formula  symmetry  method  remark  energy of mixing from Rb4KNaAs2 and Cs4KNaAs2 in the P-6m2 structure [meV/atom]
As2 Cs2 K1 Na1 Rb2  P3m1, no. 156  DFT-LDA  doubtful: it includes the strain energy of another functional's geometry  5.221